First-principles data

| formula | space group | method | bulk modulus B [GPa] |
|---|---|---|---|
| Sc5PdZn4 | P4/mmm | PET-OMAD-S (machine-learned potential) | 82 |
| InAl4Sb4As | I-4 | DFT (r2SCAN) | 57 |